Simulation summary

gaseous RhF2⁻, triplet, anion of: rhodium difluoride | ωB97X-D3(BJ) | net atomic charge of rhodium in the Hirshfeld scheme: -0.08 e | Hirshfeld net atomic charge on each fluorine: -0.46 e | Hirshfeld spin population on the Rh atom: 1.78 | Hirshfeld atomic spin population of each F: 0.11
free-standing (100) slab of polar orthorhombic (Pca21) Hf0.5Zr0.5O2 with 4 cation layers, polar c axis, alternating Hf/Zr planes, 2 × (O → 2 F) per 26 Å² surface cell on each side | r²SCAN+rVV10 (remark: not checked against measurements) | cation layer 1–2 spacing change vs. bulk (layer 1 at the positive polar face): 0.8 % | cation layer 2–3 spacing change vs. bulk (layer 1 at the positive polar face): 0.0 % | cation layer 3–4 spacing change vs. bulk (layer 1 at the positive polar face): 1.0 %
the reaction CH3CHC(O)CHCHCHC* → CH3CHC(O)CCHCHC* + H* on Ir(111) | harmonic transition-state theory on RPBE//rev-vdW-DF2 | log10 of the forward rate constant in s⁻¹ at 200 °C: 7.7 | log10 of the forward rate constant in s⁻¹ at 300 °C: 8.7 | log10 of the forward rate constant in s⁻¹ at 400 °C: 9.4 | log10(k_rev/s⁻¹) at 300 °C, per site at unit coverages: 8.3
clean Si0.75Ge0.25(001)-2×1, strained to the lattice of Si (−1.0%), reaction AsH3(g) → AsH2* + H* (dissociative adsorption) at the two atoms of one dimer (bare Si and bare Si), 2.36 nm² cell | rev-vdW-DF2//r²SCAN+rVV10 (remark: r2SCAN+rVV10 missed its lab check on barriers; one random arrangement of the alloy) | activation barrier relative to the adsorbed state: 0.61 eV | E_TS − E(separated reactants): -0.22 eV | reverse activation barrier E_a(rev): 1.97 eV
monoclinic P21/c ZrO2 with 6.25% cation-site Er doping and 1.56% of O sites vacant for charge compensation, Zr30Er2O63 SQS supercell, one configuration, matched to the polar phase's (001) plane at -2% biaxial strain, own lowest-energy orientation | r²SCAN+rVV10 (remark: not checked against measurements) | shortest lattice parameter of the pseudocubic cell: 4.974 Å | pseudocubic lattice parameter b_pc, with a_pc ≤ b_pc ≤ c_pc: 5.173 Å | largest pseudocubic lattice parameter: 5.393 Å
gaseous Al2Me6, name: trimethylaluminium dimer | ωB97M-V without VV10//ωB97X-D3(BJ) | permanent dipole moment (PDM): 0.22 D
amorphous SiO2 with 4.1 F per nm², reaction BuSH → SBu* + H* (by S-H scission, opening one of the surface's Si-O bonds; BuSH = butanethiol), 1.45 nm² cell, gas at 10 Pa | transition-state theory on r²SCAN+rVV10 (remark: this method missed its lab check on sticking probabilities; an unconfirmed saddle; one patch of a glass that a learned potential made; the slab has a lower form; with estimated vibrations) | activation energy of the reaction from the adsorbed state, from the local Arrhenius slope at 250 °C: 1.63 eV | log10 of the frequency factor for reaction of the adsorbed molecule in s⁻¹ at 250 °C: 12.4 | log k (base 10, k in s⁻¹) for the surface reaction from the adsorbed state at 250 °C: -3.3 | log10 of the reverse rate constant in s⁻¹ at 250 °C: 1.7 | log10 of the gross forward rate per site in s⁻¹ at 250 °C, not corrected for the reverse reaction: -10.7
gaseous PMe2(NHMe), name: dimethyl(methylamino)phosphine | PBE0-D3(BJ)//ωB97X-D3(BJ) (remark: not checked against measurements) | ionisation energy (vertical): 8.36 eV | adiabatic ionization energy: 7.12 eV
aqueous oxidation of the Si-As bond of Si(OH)3-AsH2 (a cluster model of arsenic-doped silicon) by HO2⁻, 3 extra explicit H2O, [etchant] = 1 M, multistep oxidation pathway | ωB97M-V/C-PCM//B3LYP-D4 (remark: this method missed its lab check) | ΔG_RC relative to isolated reactants (T = 25 °C): -25.1 kJ mol⁻¹ | free energy of the Si–O bond-forming transition state TS1 relative to the isolated reactants at 25 °C: 16.2 kJ mol⁻¹ | relative Gibbs energy of the intermediate adduct (25 °C, separated reactants taken as zero): -8.9 kJ mol⁻¹ | Gibbs energy at 25 °C of the 2nd TS (forming bond As–O, breaking bonds Si–As and O–O, one hydrogen transfer) minus that of the separated reactants: 10.4 kJ mol⁻¹ | G(product complex) − G(separated reactants) at 25 °C: -398.8 kJ mol⁻¹
ZrSn2 (Fddd, #70), r²SCAN geometry, a < b < c setting | LAK | specific Sharvin conductance, (111) plane: 0.422 ×10¹⁵ S/m²
Al2Y (Fd-3m, #227), interstitial Al (Al_i) | PBEsol (remark: not checked against measurements) | effective defect formation energy in the stoichiometric compound at 300 °C: 3.67 eV
Ta2AlC (P63/mmc, #194), Al vacancy migration, host-atom diffusion | PBEsol on r²SCAN geometries (remark: the same calculation in r2SCAN missed its lab check; diffusion in real samples may be far faster) | E_a for diffusion, equilibrium c_v, vs. bulk Al: 3.69 eV
the gas-phase ion-pair formation e⁻ + MoCpCl(CO)2 → MoCpCl(CO)⁻ + CO⁺ + e⁻ | ωB97M-V//ωB97X-D3(BJ) (remark: not checked against measurements; a ground state's spin is unsure) | thermodynamic threshold energy at 0 K: 14.12 eV
reaction WO(OH)(g) + e⁻ → WO(g) + OH⁺(g) + 2e⁻ | r²SCAN-D4//ωB97X-D3(BJ) (remark: not checked against measurements; a ground state's spin is unsure) | thermodynamic threshold energy at 0 K: 18.24 eV
Si(100)-2×1:H, with a single H on every dimer atom, (benzene)(1,3-cyclohexadiene)ruthenium adsorbed, A = 1.18 nm² per cell | transition-state theory on optB88-vdW//r²SCAN+rVV10 (remark: not checked against measurements) | Arrhenius E_des for intact molecular desorption at 250 °C: 0.63 eV | base-10 logarithm of the rate constant for desorption of the intact molecule in s⁻¹ at 150 °C: 9.7 | base-10 logarithm of the rate constant for desorption of the intact molecule in s⁻¹ at 250 °C: 11.2 | base-10 logarithm of the rate constant for desorption of the intact molecule in s⁻¹ at 350 °C: 12.2 | base-10 logarithm of the rate constant for desorption of the intact molecule in s⁻¹ at 450 °C: 12.8
gas-phase reaction VBr2⁻ → VBr⁻ + Br | ωB97M-V//ωB97X-D3(BJ) (remark: not checked against measurements; a ground state's spin is unsure) | dissociation energy at 0 K: 4.55 eV
gaseous SeOCl2, name: dichlorooxoselenium | CCSD(T)//ωB97X-D3(BJ) (remark: not checked against measurements) | ionisation energy (vertical): 11.14 eV | adiabatic ionization energy: 10.91 eV | electron affinity at the fixed neutral geometry: 0.81 eV | vertical detachment energy (VDE) of the anion: 4.29 eV
monoclinic HfO2 (P21/c), Nb on Hf's site next to a vacancy of O, on the O site with 3 Hf neighbours at a mean 2.08 Å, net spin 0 μB at charge +3 and 1 μB at charge +2 | DD-r²SCAN + one-dimensional multiphonon theory with HSE06 coupling (remark: the pair isn't bound at some charges; from an extrapolated curve; other routes probably dominate; such values missed their lab check badly, and real capture can be far faster) | direct multiphonon electron capture cross-section at room temperature, charge state +3: 1.5e-22 cm²
the gas-phase ion-pair formation e⁻ + SiHCl2Br → SiHCl2⁺ + Br⁻ + e⁻ | CCSD(T)//ωB97X-D3(BJ) (remark: not checked against measurements) | thermodynamic threshold energy at 0 K: 8.47 eV
self-trapped holes (a peroxide at charge +2) in amorphous In-Ga oxide (In:Ga = 3:1), on atoms within a few Å of an O site at the top of the valence band, originally bonded to In at 2.02 Å, In at 2.05 Å, In at 2.10 Å, Fermi level at the conduction band minimum, against the perfect film | HSE06 (remark: a learned potential made the glass; not checked against measurements, and a related check on crystals missed; one site in one model) | defect formation energy, q = +2: 2.73 eV
a-In2O3, In atom (bonded to 4 O and 1 H; to 4 O without the defect; 1.99 Å from the defect) at interstitial H (charge -1; as H on metal; nearest metals In at 1.8 Å, In at 2.0 Å, In at 2.8 Å, In at 3.2 Å and In at 3.3 Å) | r2SCAN (remark: such values missed their lab check, which had only other elements; a learned potential made the glass; usually not the lowest form at this charge) | ¹¹⁵In nuclear quadrupole coupling constant (C_Q): 169 MHz | quadrupolar asymmetry parameter η_Q: 0.66
Pd_6 cluster on the clean GaN(10-10) surface, putative global minimum, unreacted with the surface | HSE06+D3(BJ)//r²SCAN+rVV10 (remark: the same calculation in r2SCAN+rVV10 missed its lab check; a larger cell may hold a lower, longer shape) | E_b/n relative to isolated adatoms (positive = attractive): 0.40 eV | average binding energy per atom of the supported cluster, free-atom reference (positive = bound): 2.92 eV | binding energy relative to separate adsorbed clusters of 4 and 2 atoms (positive if bound): 0.92 eV
*SiH3Cl → *SiH3 + *Cl over Cu(111) | rev-vdW-DF2 (remark: not checked against measurements) | energy change of the surface reaction, each species adsorbed on its own: -0.50 eV
amorphous In-Ga-Zn oxide (In:Ga:Zn = 3:1:1), Ga atom (bonded to 4 O; 3.81 Å from the defect) at interstitial H (charge -1; as a hydroxyl; nearest metals Zn at 2.3 Å, Zn at 2.5 Å, In at 2.5 Å, In at 2.8 Å and Ga at 3.0 Å) | r2SCAN (remark: not checked against measurements; a learned potential made the glass; metals trap two of the electrons, and in HSE06 such forms are almost never as stable as charge +1; includes a lasting rearrangement of the glass; without the cell's charged background, about 0.2 eV higher per unit of positive charge; with the core hole its sign may differ) | initial-state Ga 1s core-level binding energy shift relative to the Ga average in the defect-free film: -0.01 eV | initial-state Ga 1s core-level binding energy shift relative to the same atom in the defect-free structure: 0.01 eV